Within r²SCAN0, scheelite F4LiLu is found to have a calculated smallest direct gap of 11.44 eV, a density of 6.31 g/cm³ and a decomposition energy ΔEd (compound minus competing phases) of -21 meV atom⁻¹. As measured, it has a band gap of 11.0 eV (scheelite) and a density of 6.186 g/cm³ (scheelite, 300 K).

BiHgO3 (R3) was studied in r²SCAN+D4, where its atomic volume equals 14.8 A^3/atom.

Within DFT-PBE, Sc2O3 (Fddd) is found to have a density of 3.53 g/cm³ and an energy of cohesion of 6.92 eV per atom. Experimentally, Sc2O3 (Ia-3) has a cohesive energy of 7.07 eV per atom (heats of formation). Experimentally, Sc2O3 (cubic, Ia-3) has a density of 3860 kg/m³.

Within r²SCAN+rVV10, Ba2Cu4O5Br2 (I4/m) is found to have a magnetic moment per atom of 0.00 μB/atom.